Simulation summary

At the HISS level, a regular Si-Si bond with added H and NH2 near the interface of nitrided SiO2 on Si(001) (1.2 Å into the Si from interface 1) (remark: one site in one model; one charge is only metastable; a lower structure may be missing; the same calculation in HSE06 missed its lab check) shows a defect level (+2/0) above EV of silicon of -0.02 eV and a defect level (+1/0) above EV of silicon of -0.41 eV.